Computed values

Q: What does PBEsol (partly with r²SCAN force constants) + T-matrix give for the Zn$_{C}$ defect in C (space group Fd$\bar{3}$m, cubic) (q = +1, 3 unpaired spins) (remark: not checked against measurements; leaves out scattering by the defect's spin or reorientation; from a small supercell, whose images affect the defect strongly)?
A: The lowest resonant phonon-scattering frequency (sharp or broad, from the scattering phase shifts) is 7.0 THz.

Task: estimate the PBEsol (partly with r²SCAN force constants) + T-matrix result for the Pt$_{Si}$ defect in Si (+1 charge state with 1 unpaired e⁻) (remark: not checked against measurements; leaves out scattering by the defect's spin or reorientation; rough, as its electronic state depends on the k-points).
Answer: lowest resonant phonon-scattering frequency (sharp or broad, from the scattering phase shifts) 1.7 THz

Q: What does HSE06 (partly with r²SCAN force constants) + T-matrix give for Ge on Al's site in α-Al2O3 (space group R-3c) (charge -3, Ge relaxed off the site) (remark: not checked against measurements; the defect's scattering is probably a little low; a charged defect's resonance can depend on the cell's size)?
A: The lowest resonant phonon-scattering frequency (sharp or broad, from the scattering phase shifts) is 3.1 THz.

Task: estimate the r²SCAN + T-matrix result for the Sr$_{Si}$ defect in 3C-SiC (space group F$\bar{4}$3m, cubic) (q = +2, 2 unpaired spins) (remark: not checked against measurements; the defect's scattering is probably a little low; a charged defect's resonance can depend on the cell's size; leaves out scattering by the defect's spin or reorientation).
Answer: lowest resonant phonon-scattering frequency (sharp or broad, from the scattering phase shifts) 3.3 THz